DFT results

orthorhombic ordered Ba0.75Ca0.25S (Cmmm, No. 65) by SevenNet-l3i5 (machine-learned potential) => bulk modulus B 44 GPa
orthorhombic V6Mo3MnCr2 (Cmmm, No. 65) by r²SCAN => bulk modulus B 237 GPa
tetragonal W2TaMo3 (P4mm, No. 99) by EAM (force field) => bulk modulus B 272 GPa
tetragonal CaPb2SnTe4 (P4/mmm, No. 123) by PBEsol => bulk modulus B 44 GPa
cubic Mg2LaAg (F-43m, No. 216) by optPBE-vdW => bulk modulus B 45 GPa
monoclinic Zr2PSeS (P2/m, No. 10) by HSE06+D3(BJ) => bulk modulus B 64 GPa
hexagonal MgHf2C (P63/mmc, No. 194) by PBEsol => bulk modulus B 103 GPa
Sc6B2InSn (Fm-3m) by LDA => bulk modulus B 91 GPa
TaVCrRu (P4mm) by HSE06 => bulk modulus B 266 GPa
tetragonal ReAlSn (I4mm, No. 107) by PBEsol => bulk modulus B 178 GPa
orthorhombic ordered Sc0.8Al0.2N (Immm, No. 71) by PBEsol => bulk modulus B 218 GPa
rhombohedral Mg2AsPSe6 (R3, No. 146) by MACE-MPA-0+D3(BJ) (machine-learned potential) => bulk modulus B 27 GPa
tetragonal AlNbO4 (I-4m2, No. 119), input structure in space group I-4m2 by PBEsol => bulk modulus B 184 GPa
monoclinic Na2MgZrTe4 (P2/m, No. 10) by SevenNet-l3i5 (machine-learned potential) => bulk modulus B 31 GPa
ZrAgGa (C2/m) by SevenNet-0 (machine-learned potential) => bulk modulus B 109 GPa
orthorhombic WMoRuNi (Pmm2, No. 25) by PBEsol => bulk modulus B 294 GPa
Ga3PAsSb (C2221) by PBEsol => bulk modulus B 67 GPa
hexagonal SrGa2P2 (P63/mmc, No. 194) by r²SCAN => bulk modulus B 68 GPa
orthorhombic PbSn3Se2S2 (Cmmm, No. 65) by LDA => bulk modulus B 64 GPa
trigonal BaMgAu2Al2 (P-3m1, No. 164) by PET-MAD-S 1.6 (machine-learned potential) => bulk modulus B 66 GPa
tetragonal CoNiCu (I4mm, No. 107) by SevenNet-0 (machine-learned potential) => bulk modulus B 201 GPa
monoclinic Nb3C2 (C2/m, No. 12) by PET-MAD-S 1.6 (machine-learned potential) => bulk modulus B 219 GPa
trigonal ordered Mg0.25Zn0.75Se0.5Te0.5 (P3m1, No. 156) by PET-MAD-S 1.6 (machine-learned potential) => bulk modulus B 47 GPa
LaCo2Ga2 (I4/mmm) by HSE06 => bulk modulus B 95 GPa